Computed values

## Bi substituting for Ta in amorphous TaB2, averaged over the different sites
RPBE on r2SCAN geometries results
remark: not checked against measurements; a learned potential made the glass; other atoms move most in some hops; only 2 sites gave a value; sites were chosen for an easy hop of the host's atom
energy barrier for hopping into an adjacent Ta vacancy: 1.02 eV